Simulation summary

- H-capped Ge(111) (every first-layer Ge bearing a single H), ordered monolayer of the alkyne C12H5F17 (Ge-H* + R-C≡CH → Ge-CH=CHR*, R = 1H,1H,2H,2H-perfluorodecyl), coverage 2.41 molecules nm⁻², 1 per surface cell: rev-vdW-DF2 n(gauche) for the tail bonds 0 per cell, average number of bonds formed with the substrate 1 per molecule, C_ads–Ge_surf bond distance 1.95 Å
- clean Ta(110), ordered monolayer of the carboxylic acid C12H22O2 (R-COOH → RCOO* + ½ H2, R = undec-10-enyl), coverage 3.72 molecules nm⁻², 2 per surface cell: rev-vdW-DF2 (remark: a carboxylate has bent over, and binds through its carbon too) n(gauche) for the tail bonds 0 per cell, average number of bonds formed with the substrate 7.5 per molecule, average adsorbate–substrate bond length d(O–Ta) 2.18 Å, average adsorbate–substrate bond length d(C–Ta) 2.54 Å
- clean Ru(0001), ordered monolayer of the carboxylic acid C12H25NO2 (R-COOH → RCOO* + ½ H2, R = 11-aminoundecyl), coverage 4.54 molecules nm⁻², 2 per surface cell: rev-vdW-DF2 n(gauche) for the tail bonds 0 per cell, average number of bonds formed with the substrate 2 per molecule, average adsorbate–substrate bond length d(O–Ru) 2.10 Å
- bare Pd(111), ordered monolayer of the amine C18H39N (R-NH2 → RNH2*, R = octadecyl), 5.09 molecules per nm², 1 per cell: rev-vdW-DF2 (remark: r2SCAN+rVV10's magnetism here may be an artefact) n(gauche) for the tail bonds 0 per cell, average number of bonds formed with the substrate 1 per molecule, N_ads–Pd_surf bond distance 2.20 Å
- bare CoSi2(111), ending in a Si-Co-Si trilayer, ordered monolayer of the amine C10H6F17N (R-NH2 → RNH2*, R = 1H,1H,2H,2H-perfluorodecyl), coverage 3.28 molecules nm⁻², 2 per surface cell: rev-vdW-DF2 n(gauche) for the tail bonds 0 per cell, average number of bonds formed with the substrate 1 per molecule, average adsorbate–substrate bond length d(N–Si) 2.05 Å
- bare tetragonal SrTiO3(001), TiO2-ended, ordered monolayer of the sulfonic acid C12H26O3S (R-SO3H → RSO3* + H*, R = dodecyl, H* on a surface anion), coverage 3.3 molecules nm⁻², 1 per surface cell: rev-vdW-DF2 n(gauche) for the tail bonds 0 per cell, average number of bonds formed with the substrate 2 per molecule, average adsorbate–substrate bond length d(O–Ti) 2.09 Å
- clean Pt(111), ordered monolayer of the sulfonic acid C18H38O3S (R-SO3H → RSO3* + ½ H2, R = octadecyl), coverage 3.75 molecules nm⁻², 1 per surface cell: rev-vdW-DF2 n(gauche) for the tail bonds 0 per cell, average number of bonds formed with the substrate 2 per molecule, average adsorbate–substrate bond length d(O–Pt) 2.14 Å
- clean (1-102) facet of α-phase Al2O3, ordered monolayer of the carboxylic acid C19H38O2 (R-COOH → RCOO* + H*, R = octadecyl, H* on a surface anion), coverage 4.11 molecules nm⁻², 1 per surface cell: rev-vdW-DF2 n(gauche) for the tail bonds 0 per cell, average number of bonds formed with the substrate 2 per molecule, average adsorbate–substrate bond length d(O–Al) 1.92 Å
- bare (001)-oriented monoclinic ZrO2 surface, ordered monolayer of the phosphonic acid C10H6F17O3P (R-PO(OH)2 → RPO3H* + H*, R = 1H,1H,2H,2H-perfluorodecyl, H* on a surface anion), coverage 2.48 molecules nm⁻², 2 per surface cell: rev-vdW-DF2 (remark: protons moved, so the layer isn't quite the equation's product; includes a rearrangement of the surface) n(gauche) for the tail bonds 0 per cell, average number of bonds formed with the substrate 4 per molecule, average adsorbate–substrate bond length d(O–Zr) 2.27 Å
- clean Ir(111), ordered monolayer of the amine C8H19N (R-NH2 → RNH2*, R = octyl), coverage 3.93 molecules nm⁻², 1 per surface cell: rev-vdW-DF2 n(gauche) for the tail bonds 0 per cell, average number of bonds formed with the substrate 1 per molecule, N_ads–Ir_surf bond distance 2.18 Å
- clean TiN(100) surface, ordered monolayer of the phosphonic acid C11H23O3P (R-PO(OH)2 → RPO3H* + ½ H2, R = undec-10-enyl), coverage 3.74 molecules nm⁻², 1 per surface cell: rev-vdW-DF2 n(gauche) for the tail bonds 0 per cell, average number of bonds formed with the substrate 2 per molecule, average adsorbate–substrate bond length d(O–Ti) 2.08 Å
- bare hexagonal La2O3(0001), ordered monolayer of the alcohol C4H10O (R-OH → RO* + H*, R = butyl, H* on a surface anion), 4.99 molecules per nm², 2 per cell: rev-vdW-DF2 (remark: includes a rearrangement of the surface) n(gauche) for the tail bonds 0 per cell, average number of bonds formed with the substrate 3 per molecule, average adsorbate–substrate bond length d(O–La) 2.64 Å
- clean RuAl(110) surface, ordered monolayer of the amine C12H27N (R-NH2 → RNH2*, R = dodecyl), coverage 3.99 molecules nm⁻², 1 per surface cell: rev-vdW-DF2 (remark: r2SCAN+rVV10's magnetism here may be an artefact) n(gauche) for the tail bonds 0 per cell, average number of bonds formed with the substrate 1 per molecule, N_ads–Ru_surf bond distance 2.25 Å
- bare Rh(111), ordered monolayer of the thiol C6H5F9S (R-SH → RS* + ½ H2, R = 1H,1H,2H,2H-perfluorohexyl), 2.3 molecules per nm², 1 per cell: rev-vdW-DF2 n(gauche) for the tail bonds 0 per cell, average number of bonds formed with the substrate 3 per molecule, average adsorbate–substrate bond length d(S–Rh) 2.50 Å
- clean β-Ga2O3(010), ordered monolayer of the phosphonic acid C18H39O3P (R-PO(OH)2 → RPO3H* + H*, R = octadecyl, H* on a surface anion), coverage 2.91 molecules nm⁻², 2 per surface cell: rev-vdW-DF2 (remark: protons moved, so the layer isn't quite the equation's product; includes a rearrangement of the surface) n(gauche) for the tail bonds 0 per cell, average number of bonds formed with the substrate 2.5 per molecule, average adsorbate–substrate bond length d(O–Ga) 2.00 Å
- bare rutile SnO2(110), ordered monolayer of the thiol C6H5F9S (R-SH → RS* + H*, R = 1H,1H,2H,2H-perfluorohexyl, H* on a surface anion), 2.33 molecules per nm², 1 per cell: rev-vdW-DF2 (remark: sensitive to the slab's thickness) n(gauche) for the tail bonds 0 per cell, average number of bonds formed with the substrate 1 per molecule, S_ads–Sn_surf bond distance 2.49 Å